Simulation summary

We ran DFT (PBEsol) on Zn4Au2Rh (space group I4/mmm) and found that its lowest optical phonon at the zone centre (negative if imaginary) is 46.32 cm⁻¹, its resistivity from phonons at 300 K (in the basal plane) is 27.69 μΩ cm, its resistivity from phonons at 300 K (along c) is 8.914 μΩ cm, its electron-phonon coupling constant λ is 0.324 and its electrons' mean free path at 300 K is 11.96 nm.